Simulation summary

formula & case & method & remark & activation barrier (from the adsorbed state) [eV] & transition-state energy (relative to the separated reactants) [eV] \\
\hline
β-Si3N4(0001) with 6.0 OH and 6.0 NH per nm², carrying the product of O-H* + Ru(cymene)(chd) → O-Ru(cymene)(chd·H)* & reaction Ru(cymene)(chd·H)* + H2 → RuH(cymene)(chd·H)* + H* (with that H on an atom that held the fragment), 1.50 nm² cell & r²SCAN+rVV10 & not checked against measurements; a lower path may exist; the slab has a lower form & 1.16 & 1.08 \\